DFT results

According to GGA-PBE, zinc-blende CdTe(1 1 0) (d_slab = 9.2 Å) (remark: doubtful: it includes the strain energy of another functional's geometry) has a γ_surf of 0.2 J m⁻².

At the GGA-PBE level, a neutral Ge vacancy defect (Vac_Ge) (site 2 of 2) in GeSi2N4 in Pm, monoclinic (calculated in a cell of 28 atoms) shows a net magnetic moment of the simulation cell (spin only) of 4 μB and a maximum spin magnetic moment on a single atom of 0.715 μB.

According to GGA-PBE, the (100) surface of orthorhombic OsB2 in Pmmn (5.7 Å film) (remark: doubtful: it includes the strain energy of another functional's geometry) has a γ_surf of 2.6 J m⁻².

According to r²SCAN, ordered Mg0.5Cd0.5S(11-20) in P3m1, trigonal (d_slab = 8.2 Å) has an ionisation energy of 6.6 eV.